First-principles data

When the (101) surface plane of Cl₄Cs₂I₂Pd [No. 139] is calculated with r²SCAN+rVV10, the surface energy σ is 0.23 J/m2. When the CuBS$_2$ (010) surface [Pna2$_1$] is calculated with r2SCAN, the surface energy σ is 0.34 J/m2. We ran r2SCAN on the ScCuSi$_2$As$_4$ (112) surface [I-4] (remark: may be polar) and found that its surface energy σ is 0.76 J/m2. We ran r2SCAN on the monazite-type YPO$_4$ (001) surface and found that its surface energy σ is 0.75 J/m2. We ran r2SCAN on the Sc$_2$Hf$_3$Si$_3$C (11-22) surface [P6$_3$/mcm] and found that its surface energy σ is 1.80 J/m2. We ran r2SCAN on the ScNbO$_4$ (100) surface [I4$_1$/a] and found that its surface energy σ is 1.04 J/m2. When the LiCu$_2$Zn$_2$Al$_7$ (001) surface [P4/mmm] is calculated with r2SCAN, the surface energy σ is 0.99 J/m2. When the Cs$_2$TiTe$_3$ (311) surface [Cmcm] is calculated with r²SCAN+rVV10, the surface energy σ is 0.24 J/m2. We ran r²SCAN+rVV10 on the Ca$_2$ZnC$_6$ (0001) surface [P-3m1] and found that its surface energy σ is 0.56 J/m2. When the MgThSe$_3$ (130) surface [Cmcm] is calculated with r2SCAN, the surface energy σ is 0.56 J/m2. We ran r²SCAN+rVV10 on the CdIn$_5$S$_8$ (211) surface [F-43m] and found that its surface energy σ is 0.45 J/m2. We ran r2SCAN on the pyrite-type MgTe$_2$ (201) surface and found that its surface energy σ is 0.42 J/m2.